Within HSE06, a HgMg2S3(0 1 0) slab (No. 43) (18.2 Å film) is found to have a surface energy per unit area of 0.42 J m⁻².

a Zn2Cu4Y(1 0 0) slab (No. 139) (12.7 Å film) was studied in vdW-DF-cx (remark: doubtful: it includes the strain energy of another functional's geometry), where its surface energy per unit area equals 2.00 J m⁻².

The (100) surface of Sr2Pd2Ag (P4/mbm) (11.1 Å film) was studied in r²SCAN+SOC (remark: doubtful: it includes the strain energy of another functional's geometry), where its surface energy per unit area equals 0.76 J m⁻².

Within r2SCAN, a Sn4CdSe5(1 0 0) slab (No. 87) (9.3 Å film) is found to have a surface energy per unit area of 0.25 J m⁻².

Within HSE06, the (10-10) surface of Sc2Co3Al (P63/mmc) (8.7 Å film) (remark: doubtful: it includes the strain energy of another functional's geometry) is found to have a surface energy per unit area of 0.49 J m⁻².

a Sn2InAg3(0 1 0) slab (No. 63) (8.5 Å film) was studied in PBEsol, where its surface energy per unit area equals 0.84 J m⁻².

a ZnIrZr2(1 0 0) slab (No. 11) (10.1 Å film) was studied in LDA (remark: doubtful: it includes the strain energy of another functional's geometry), where its surface energy per unit area equals 2.01 J m⁻².

The (010) surface of Ti5Ge (Cmmm) (19.1 Å film) was studied in PBEsol, where its surface energy per unit area equals 2.15 J m⁻².

Within LDA, an Ag6Y2Ca(10-10) slab (No. 191) (14.0 Å film) (remark: doubtful: it includes the strain energy of another functional's geometry) is found to have a surface energy per unit area of 1.40 J m⁻².

a Ru5Nb2Ti3(1 1 0) slab (No. 10) (5.6 Å film) was studied in PBEsol, where its surface energy per unit area equals 2.88 J m⁻².

a ZnHgCdTe3(11-20) slab (No. 156) (9.0 Å film) was studied in r²SCAN+D3(BJ) (remark: doubtful: it includes the strain energy of another functional's geometry), where its surface energy per unit area equals 0.31 J m⁻².

The (100) surface of TiNi5Cu2 (I4/mmm) (3.6 Å film) was studied in r2SCAN, where its surface energy per unit area equals 2.34 J m⁻².

a HgTl2GeTe4(1 0 0) slab (No. 121) (12.5 Å film) was studied in r2SCAN, where its surface energy per unit area equals 0.17 J m⁻².

The (100) surface of Mn4GaAl5 (C2/m) (5.9 Å film) was studied in MACE-MPA-0 (machine-learned potential), where its surface energy per unit area equals 1.71 J m⁻².

an AcKSeTe(11-20) slab (No. 160) (4.6 Å film) was studied in SG4 (remark: doubtful: it includes the strain energy of another functional's geometry), where its surface energy per unit area equals 0.44 J m⁻².

Within r2SCAN, an Al2AgCo(1 1 0) slab (No. 225) (4.2 Å film) is found to have a surface energy per unit area of 1.21 J m⁻².

Within r2SCAN, the (101) surface of Ta2Ge (I4/mcm) (8.0 Å film) is found to have a surface energy per unit area of 2.21 J m⁻².

an AlAu4Y5(1 0 1) slab (No. 123) (7.0 Å film) was studied in PET-OMat-S (machine-learned potential), where its surface energy per unit area equals 1.10 J m⁻².

an InScLa2O6(0 1 0) slab (No. 14) (8.5 Å film) was studied in MACE-MPA-0 (machine-learned potential), where its surface energy per unit area equals 1.09 J m⁻².

Within r²SCAN+SOC, a Sc2SbSe(0 0 1) slab (No. 62) (20.2 Å film) (remark: doubtful: it includes the strain energy of another functional's geometry) is found to have a surface energy per unit area of 1.34 J m⁻².

Within PBEsol, a Pt4Ta3(1 1 0) slab (No. 139) (4.7 Å film) is found to have a surface energy per unit area of 2.06 J m⁻².

Within LDA, the (110) surface of CaPb (P4/mmm) (15.1 Å film) (remark: doubtful: it includes the strain energy of another functional's geometry) is found to have a surface energy per unit area of 0.63 J m⁻².

a MoBaF6(11-20) slab (No. 148) (15.9 Å film) was studied in r2SCAN, where its surface energy per unit area equals 0.24 J m⁻².

a MoSi2-type AlAu2(1 0 0) slab (6.7 Å film) was studied in LDA (remark: doubtful: it includes the strain energy of another functional's geometry), where its surface energy per unit area equals 1.51 J m⁻².